Computed values

HfTi4Se8 (space group R-3m) by r²SCAN → total spin moment M_spin with spin–orbit coupling (SOC) 1.11 μB per formula unit